{"compound": "chernovite (YAsO4)", "system": "temperature: 300", "method": "Boltzmann equation in r2SCAN", "r2SCAN BTE lattice thermal conductivity at 300 K, averaged over x, y and z [W/m-K]": 13.38, "smallest principal value of the lattice thermal conductivity tensor at 300 K from the Boltzmann transport equation with r²SCAN [W/m-K]": 11.08, "r2SCAN Boltzmann-transport lattice thermal conductivity anisotropy (highest/lowest direction) at 300 K": 1.62, "average relative linewidth ⟨Γ/ω⟩ at 300 K from the r2SCAN phonon Boltzmann equation [%]": 1.22, "fraction of the phonon thermal conductivity carried by interband tunneling at 300 K (r2SCAN BTE) [%]": 3.31}
{"compound": "orthorhombic InSCl", "space_group": "Pbca", "method": "HSE06+D3", "remark": "relaxed again to a c axis 23% shorter than its try's", "highest Γ-point phonon frequency without LO–TO splitting (HSE06) [cm⁻¹]": 351, "HSE06 IR intensity ratio I_max/ΣI [%]": 21, "IR intensity of the strongest mode (HSE06) [km/mol per formula unit]": 176, "total IR intensity per unit volume (HSE06) [km/mol per Å³]": 11.75}
{"compound": "triclinic Rb2Si4O9", "space_group": "P-1", "method": "r2SCAN0", "formation energy per atom [eV per atom]": -2.89, "observed": "Rb2Si4O9 (phase not stated): formation enthalpy -980.8 kcal/mol (single crystal, 298 K)"}
{"compound": "tetragonal intermetallic AcCdGa3", "space_group": "I-4m2", "system": "spin-orbit: if heavy", "method": "the Boltzmann equation for a metal (r2SCAN, scaled by Ziman's formula, with PBEsol's spin-orbit correction)", "electrical resistivity due to phonon scattering at 77 K in the Ziman approximation, using r2SCAN with any correction for spin-orbit interaction [micro-ohm cm]": 5.75}
{"compound": "HgCd2Pt3Te6Cl6", "space_group": "P-31m", "method": "r2SCAN+rVV10", "compression modulus [GPa]": 30}
{"compound": "orthorhombic cesium copper bromide CsCu2Br3", "space_group": "Cmcm", "method": "r2SCAN+rVV10", "calculated density [g/cm3]": 4.95, "decomposition energy (negative if stable) [meV/atom]": 1, "cohesive energy [eV per atom]": 3.18}
{"compound": "tetragonal Zr2CN", "space_group": "P4/mmm", "method": "r²SCAN", "formation energy per atom [eV per atom]": -1.52}
{"compound": "KSbP2S6", "space_group": "P1", "method": "r²SCAN", "net magnetic moment μ [μB/atom]": 0.00}
{"compound": "rhombohedral intermetallic Fe8Sn", "space_group": "R-3", "system": "double counting: fixed, bands: r2scan, kelvin: 600", "method": "r2SCAN+DMFT at 600 K with a fixed double counting, paramagnetic, with an assumed rate for phonons", "ρ(T = 600 K) calculated within DMFT [micro-ohm cm]": 119, "thermopower at 600 K from DMFT [μV/K]": -2}
{"compound": "tetragonal titanium antimonide TiSb2", "space_group": "I4/mcm", "system": "element: Sb", "method": "r2SCAN+rVV10, harmonic", "1D u_rms(Sb) at 298 K (r2SCAN+rVV10) [Å]": 0.077}
{"compound": "trigonal Mg2Mn(CN2)3", "space_group": "P-3m1", "system": "temperature: 300", "method": "Boltzmann equation in the hybrid HSE06", "remark": "without scattering by spins", "mean phonon thermal conductivity at 300 K from Boltzmann transport with the HSE06 hybrid functional [W/m-K]": 10.37, "phonon thermal conductivity κ_ph in the direction where it is lowest, from the Boltzmann equation with HSE06 at 300 K [W/m-K]": 8.93, "κ_L,max/κ_L,min at 300 K (HSE06, BTE)": 1.24}
{"compound": "triclinic Ti2Po3O10", "space_group": "P-1", "method": "HSE06, of the electrons alone, at long wavelengths", "birefringence δ": 0.196, "refr. index": 2.406}
{"compound": "cubic intermetallic Sc3Ru4Sn", "space_group": "Im-3m", "system": "spin-orbit: if heavy", "method": "Eliashberg theory (on r2SCAN's linear response, with PBEsol's spin-orbit correction)", "r2SCAN superconducting transition temperature from isotropic Eliashberg theory including any spin-orbit correction [K]": 0.0, "T_c (anisotropic Eliashberg, r2SCAN, any SOC correction included) [K]": 0.0, "r2SCAN electron-phonon coupling constant λ including any spin-orbit correction": 0.22, "ω_log (r2SCAN, with any SOC correction) [meV]": 18.3, "γ (r2SCAN, with SOC correction if any) [mJ/(mol K²)]": 12.96, "λ × mean-squared phonon energy from r2SCAN (SOC correction included, if any) [meV²]": 91}
{"compound": "orthorhombic AlSiP3", "space_group": "Pnma", "method": "r²SCAN", "net magnetic moment μ [μB/atom]": 0.00}
{"compound": "rhombohedral InSiSe", "space_group": "R-3m", "method": "r²SCAN", "calculated density [g/cm3]": 4.52, "decomposition energy (negative if stable) [meV/atom]": 42, "cohesive energy [eV per atom]": 3.61}
{"compound": "monoclinic PtSi2As2", "space_group": "P2_1/c", "method": "r2SCAN+rVV10", "calculated density [g/cm3]": 7.32, "cohesive energy [eV per atom]": 4.64, "N(E_F) [per eV per atom]": 0.28}